DFT results

Calculations on a shorted capacitor of wurtzite Al0.67Sc0.33N (0001) between Rh(111) electrodes (8 cation planes thick, ordered alloy with zigzag chains of the rarer cation, fcc Rh strained to fit the film, abrupt single-domain model, polarized from bottom to top, with one N moved from the film's outermost layer into the electrode at the bottom interface, one per 83 Å², neutral cell, planes counted from the interface that the polarization points away from) with r2SCAN+rVV10 (remark: not checked against measurements) yield a defect-induced band shift relative to the Fermi level in cation plane 1 of -0.21 eV, a defect-induced band shift relative to the Fermi level in cation plane 2 of -0.09 eV, a defect-induced band shift relative to the Fermi level in cation plane 3 of -0.05 eV, a defect-induced band shift relative to the Fermi level in cation plane 4 of -0.05 eV, a defect-induced band shift relative to the Fermi level in cation plane 5 of -0.05 eV and a defect-induced band shift relative to the Fermi level in cation plane 6 of -0.04 eV.